r²SCAN+rVV10 gives a dilute solid solution of copper in 1T-VSe2 (remark: it replaces V) a heat of solution at saturation of 0.99 eV and a change of volume of 3.8 Å³ per solute atom.
DFT-HSE06 predicts that a (001) slab of Ca3AlN3 [P2_1/c] (top layer Ca, then N, from the bulk band edges) has an electron affinity of -0.59 eV.
r²SCAN+rVV10 with HSE06 band edges gives a vacant Se site in MgCdSe2 [P-4m2] (optimal growth conditions for forming the defect) (remark: further charges may be stable) a formation energy with Fermi level at valence band top (charge +2) of -0.52 eV, a formation energy with Fermi level at valence band top (charge +1) of 1.10 eV and a formation energy with Fermi level at valence band top (charge 0) of 1.94 eV.
DFT-r2SCAN gives substitutional Sr on the Zr site in monoclinic ZrO2 (remark: the host may rearrange around Sr_Zr(0)) a transition level above valence band (0/-2) of 0.52 eV.